Simulation summary

rhombohedral Au1 Cu4 in R-3m, rhombohedral, (10-11) slab, 9.2 Å film by r2SCAN+rVV10 -> density of states within about 0.2 eV of the Fermi level 0.281 states/eV per atom
tetragonal Bi1 Sn1 in I-4m2, tetragonal, (100) slab, 18.6 Å film by LDA -> density of states within about 0.2 eV of the Fermi level 0.486 states/eV per atom
Mn1 Rh1, (110)-oriented film, about 8 Å thick, with Re for the outermost Mn by PBE -> density of states within about 0.2 eV of the Fermi level 1.212 states/eV per atom, spin polarisation near the Fermi level 12.95 %, largest spin moment on one atom 2.835 μB
NiAs-type molybdenum mononitride, (10-10) slab, 7.5 Å film by PBE -> density of states within about 0.2 eV of the Fermi level 0.872 states/eV per atom
cubic iron in Fm-3m, cubic by PBEsol (remark: doubtful) -> density of states within about 0.2 eV of the Fermi level 1.629 states/eV per atom, mean Fermi velocity 3.750 10⁵ m/s
orthorhombic nickel monoboride in Cmcm, orthorhombic by PBE -> density of states within about 0.2 eV of the Fermi level 0.285 states/eV per atom, mean Fermi velocity 4.779 10⁵ m/s
monoclinic S2 Se2 V1 Zr1 in Pm, monoclinic, 2D form, 2 layers by PBE+D3(BJ) -> density of states within about 0.2 eV of the Fermi level 0.483 states/eV per atom, spin polarisation near the Fermi level 78.29 %, largest spin moment on one atom 1.125 μB
GaAl2, (001) film, about 9 Å thick ({111} on the underlying cubic axes), with Sn for the outermost Al by PW91 -> density of states within about 0.2 eV of the Fermi level 0.513 states/eV per atom
orthorhombic Al1 Au1 Cu2 in Pmmm, orthorhombic, (110) slab, 8.8 Å film by revPBE -> density of states within about 0.2 eV of the Fermi level 0.345 states/eV per atom
hexagonal In1 Ni4 Sb1 in P-6m2, hexagonal by vdW-DF-cx -> density of states within about 0.2 eV of the Fermi level 0.625 states/eV per atom
Sn3Ge2 in P4/mbm, (100) surface, 4.0 Å film by r²SCAN -> density of states within about 0.2 eV of the Fermi level 0.377 states/eV per atom
β-tin in I41/amd, tetragonal, (110) slab, 8.2 Å film by PBE -> density of states within about 0.2 eV of the Fermi level 0.663 states/eV per atom
MnBi2P2I2 in R-3m, sheet, 1 layer by LDA (remark: doubtful) -> density of states within about 0.2 eV of the Fermi level 0.181 states/eV per atom, spin polarisation near the Fermi level -16.19 %
orthorhombic Al2 Cd1 in Immm, orthorhombic by PBE -> density of states within about 0.2 eV of the Fermi level 0.406 states/eV per atom, mean Fermi velocity 12.54 10⁵ m/s
rutile tungsten dioxide in P42/mnm, tetragonal by LDA -> density of states within about 0.2 eV of the Fermi level 0.247 states/eV per atom
hexagonal Al1 Cu1 in P-6m2, hexagonal, (11-20) slab, 8.4 Å film by PBE -> density of states within about 0.2 eV of the Fermi level 0.386 states/eV per atom
rhombohedral Al4 Ti1 in R-3m, rhombohedral, (11-20) slab, 4.4 Å film by PBE -> density of states within about 0.2 eV of the Fermi level 0.724 states/eV per atom
monoclinic Fe2 Ge1 Si1 in P21, monoclinic by LDA -> density of states within about 0.2 eV of the Fermi level 0.799 states/eV per atom, spin polarisation near the Fermi level -68.09 %, largest spin moment on one atom 1.122 μB
TaVN2 in Imm2, (100) surface, 5.7 Å film by PBEsol -> density of states within about 0.2 eV of the Fermi level 0.783 states/eV per atom
hexagonal Ag1 Co1 in P-6m2, hexagonal, (11-20) slab, 8.1 Å film by LDA -> density of states within about 0.2 eV of the Fermi level 1.112 states/eV per atom, spin polarisation near the Fermi level -67.76 %, largest spin moment on one atom 1.768 μB
trigonal Cu2 Hf1 P2 in P-3m1, trigonal by PBEsol -> density of states within about 0.2 eV of the Fermi level 0.128 states/eV per atom
Ta2NbC3 in Immm, (001) surface, 4.8 Å film by PBEsol -> density of states within about 0.2 eV of the Fermi level 0.693 states/eV per atom
rhombohedral C2 Ta1 Ti1 in R-3m, rhombohedral, (11-20) slab, 7.7 Å film by PBEsol -> density of states within about 0.2 eV of the Fermi level 0.359 states/eV per atom
WMoSi4 in P4/mmm by PBEsol -> density of states within about 0.2 eV of the Fermi level 0.086 states/eV per atom
trigonal Ag1 Au3 In1 in P3m1, trigonal, (11-20) slab, 9.2 Å film by r²SCAN -> density of states within about 0.2 eV of the Fermi level 0.333 states/eV per atom
rock-salt scandium phosphide in Fm-3m, cubic by PBE -> density of states within about 0.2 eV of the Fermi level 0.128 states/eV per atom
rhombohedral C4 Ti3 W1 in R-3m, rhombohedral, (11-20) slab, 4.6 Å film by PBE -> density of states within about 0.2 eV of the Fermi level 0.547 states/eV per atom
trigonal C1 Ge1 Si4 in P3m1, trigonal, (11-20) slab, 5.5 Å film by PBEsol -> density of states within about 0.2 eV of the Fermi level 0.303 states/eV per atom
PtNiGeSi in P21, (100) surface, 9.7 Å film by PBE -> density of states within about 0.2 eV of the Fermi level 0.466 states/eV per atom
monoclinic Ni3 Sn4 in C2/m, monoclinic by r²SCAN -> density of states within about 0.2 eV of the Fermi level 0.409 states/eV per atom
monoclinic Fe4 Ni1 in C2/m, monoclinic by PBEsol -> density of states within about 0.2 eV of the Fermi level 1.121 states/eV per atom, spin polarisation near the Fermi level -16.89 %, largest spin moment on one atom 2.401 μB
monoclinic C3 Si5 in Cm, monoclinic, (010) slab, 4.8 Å film by vdW-DF-C09 -> density of states within about 0.2 eV of the Fermi level 0.113 states/eV per atom